Calculations on holes in Y2ZnS4 in Pnma with r²SCAN + SOC yield a thermoelectric power (TEP) at 900 K with doping of 1e+18 per cubic centimetre of 690 uV/K, a thermoelectric power (TEP) at 900 K with doping of 1e+19 per cubic centimetre of 492 uV/K, a thermoelectric power (TEP) at 900 K with doping of 1e+20 per cubic centimetre of 297 uV/K and a thermoelectric power (TEP) at 900 K with doping of 1e+21 per cubic centimetre of 123 uV/K.

With HSE06 + SOC, we obtain for n-type carriers in GaInCu₂S₄ in I4̄2m a thermoelectric power (TEP) at 300 K with doping of 1e+18 per cubic centimetre of -272 uV/K, a thermoelectric power (TEP) at 300 K with doping of 1e+19 per cubic centimetre of -107 uV/K and a thermoelectric power (TEP) at 300 K with doping of 1e+20 per cubic centimetre of -29 uV/K.

Calculations on n-type carriers in As₂TeSe₂ in C2/m with r²SCAN + SOC (remark: The undoped crystal's own electrons and holes change the coefficient by 10 μV/K or more up to 10¹⁹ per cm³ at 900 K, and the second set's often at heavier doping and lower temperature too. Those values hang on the gap, and on giving electrons and holes the same relaxation time. r2SCAN usually makes a gap too narrow. HSE06 gives these bands a gap of 0.91 eV) yield a maximum power factor divided by relaxation time at 300 K of 8.6 ×10¹⁰ W/(m K² s), a maximum power factor divided by relaxation time at 600 K of 27 ×10¹⁰ W/(m K² s) and a maximum power factor divided by relaxation time at 900 K of 49 ×10¹⁰ W/(m K² s).

Calculations on n-type carriers in α-BBO (barium borate) with HSE06 + SOC yield a thermoelectric power (TEP) at 600 K with doping of 1e+18 per cubic centimetre of -520 uV/K, a thermoelectric power (TEP) at 600 K with doping of 1e+19 per cubic centimetre of -324 uV/K and a thermoelectric power (TEP) at 600 K with doping of 1e+20 per cubic centimetre of -144 uV/K.

Calculations on chromium(III) borate (CrBO₃) in R3̄c with r²SCAN+U and HSE06 yield an ωLO,max of 1392 cm^-1.

Calculations on Cd₂TeSe in P3m1 with r²SCAN+rVV10 and r²SCAN yield a mean LO phonon frequency ωLO of 23 meV.

With DFT-r2SCAN, we obtain for L21 GaTaNi₂ (remark: without LO-TO splitting) a highest Γ-point phonon frequency of 199 cm^-1.

Calculations on positive charge carriers (holes) in half-Heusler RuNbSb with r²SCAN + SOC (remark: The undoped crystal's own electrons and holes change the coefficient by 10 μV/K or more up to 10¹⁸ per cm³ at 600 K and up to 10¹⁹ at 900 K, and the second set's often at heavier doping and lower temperature too. Those values, of which some even have their sign reversed, hang on the gap, and on giving electrons and holes the same relaxation time. HSE06 gives these bands a gap of 1.00 eV) yield a thermoelectric power (TEP) at 300 K with doping of 1e+18 per cubic centimetre of 612 uV/K, a thermoelectric power (TEP) at 300 K with doping of 1e+19 per cubic centimetre of 415 uV/K, a thermoelectric power (TEP) at 300 K with doping of 1e+20 per cubic centimetre of 229 uV/K and a thermoelectric power (TEP) at 300 K with doping of 1e+21 per cubic centimetre of 82 uV/K.

With DFT-r2SCAN, we obtain for lithium beryllium silicate (Li₂BeSiO₄) in C222₁ (remark: signs depend on the cell's orientation) an electronic contribution to the Pockels coefficient r63 of -0.06 pm/V, an electronic contribution to the Pockels coefficient r52 of -0.06 pm/V and an electronic contribution to the Pockels coefficient r41 of -0.06 pm/V.

Calculations on pyroxene-type GaBiO₃ with DFT-r2SCAN yield a binding energy Eb of the Frohlich hole polaron of 170 meV and a Fröhlich polaron binding energy Ep (electron) of 85 meV.

With r²SCAN + SOC, we obtain for YWN3 in R3c an a-axis electrical conductivity per relaxation time σ/τ of the undoped material at 900 K of 0.00064 ×10¹⁸ per Ω m s and an undoped electrical conductivity over relaxation time along the c axis at 900 K of 0.00065 ×10¹⁸ per Ω m s.

Calculations on 3R-silver aluminum oxide (temp. 600 K) with DFT-r2SCAN yield a phonon frequency at which cumulative κ_lat reaches 50% of the total of 137 cm^-1 and a phonon frequency at which cumulative κ_lat reaches 90% of the total of 409 cm^-1.